Computed values

- BiGePd2 (Cm), at 7.5 GPa: revTPSS electronic DOS in a window of about ±0.2 eV centered on the Fermi energy 0.324 states/eV per atom
- Pb3Zn (Fm-3m): PBEsol electronic DOS in a window of about ±0.2 eV centered on the Fermi energy 0.485 states/eV per atom, mean Fermi velocity ⟨vF⟩ 10.08 10⁵ m/s
- C3NTi4 (Pm-3m), -0.8% biaxial strain in the (001) plane: PBEsol electronic DOS in a window of about ±0.2 eV centered on the Fermi energy 0.220 states/eV per atom, strain-induced change in total energy 2.640 meV atom⁻¹, avg. in-plane stress (+ = tension) -5.396 GPa
- AgAlCo (P3m1), on the lattice of CoCuAl: PBE electronic DOS in a window of about ±0.2 eV centered on the Fermi energy 0.691 states/eV per atom, mean Fermi velocity ⟨vF⟩ 3.619 10⁵ m/s, spin polarisation in the vicinity of the Fermi level -21.96 %, largest local spin magnetic moment μ_spin 0.723 μ_B, direction-averaged Drude plasma frequency 5.206 eV, Drude ħω_p (ab-plane component) 5.111 eV
- HgSr (Pm-3m): r2SCAN+D3(BJ) electronic DOS in a window of about ±0.2 eV centered on the Fermi energy 0.611 states/eV per atom, mean Fermi velocity ⟨vF⟩ 6.864 10⁵ m/s
- GeSn (I-4m2): PBE electronic DOS in a window of about ±0.2 eV centered on the Fermi energy 0.429 states/eV per atom, mean Fermi velocity ⟨vF⟩ 12.34 10⁵ m/s
- SrRuO3 (I4/mcm), +3.6% uniaxial strain along [100]: WC electronic DOS in a window of about ±0.2 eV centered on the Fermi energy 0.607 states/eV per atom, spin polarisation in the vicinity of the Fermi level -18.38 %, largest local spin magnetic moment μ_spin 0.982 μ_B; vs lab value: unstrained SrRuO3 (perovskite, Pnma): ordered moment = 1.4 μB (for Ru, neutron diffraction)
- cubic Laves phase CaPd2, at 8 GPa: PBEsol electronic DOS in a window of about ±0.2 eV centered on the Fermi energy 0.564 states/eV per atom
- Fe2Co4InAl (R-3m): PBE (remark: doubtful) electronic DOS in a window of about ±0.2 eV centered on the Fermi energy 0.287 states/eV per atom, spin polarisation in the vicinity of the Fermi level 50.02 %
- NbWSSe3 (P3m1), -3% biaxial strain in the (0001) plane, other dimensions held: PBE electronic DOS in a window of about ±0.2 eV centered on the Fermi energy 0.535 states/eV per atom
- CaHfO6SrTa (I-4): PBEsol electronic DOS in a window of about ±0.2 eV centered on the Fermi energy 0.238 states/eV per atom
- MoSi2-type Ti2Zn (I4/mmm): WC electronic DOS in a window of about ±0.2 eV centered on the Fermi energy 0.981 states/eV per atom, mean Fermi velocity ⟨vF⟩ 2.753 10⁵ m/s
- CeIr5 (P6/mmm), at 20 GPa: r²SCAN electronic DOS in a window of about ±0.2 eV centered on the Fermi energy 1.031 states/eV per atom
- Ge2S2Se3SnTe, 2D sheet: r²SCAN electronic DOS in a window of about ±0.2 eV centered on the Fermi energy 0.201 states/eV per atom
- Cu2TiV (Pmm2): LDA electronic DOS in a window of about ±0.2 eV centered on the Fermi energy 0.777 states/eV per atom, mean Fermi velocity ⟨vF⟩ 3.350 10⁵ m/s
- NbSSe (P63mc): LDA+SOC electronic DOS in a window of about ±0.2 eV centered on the Fermi energy 0.906 states/eV per atom